First-principles data

## slab model of the tetragonal Hf₀.₅Zr₀.₅O₂ (110) surface (P42/nmc, free-standing, 6 cation layers), orientation given in the axes of a 3.6 × 3.6 × 5.2 Å cell, Hf planes alternating with Zr planes, 4 H₂O per surface, in-plane cell area 26 Å²
HSE06 on r2SCAN+rVV10 geometries results
remark: the same calculation in r2SCAN+rVV10 missed its lab check; the bare film is only metastable
energy change from the bare film (per H2O taken up, negative if favorable): -1.065 eV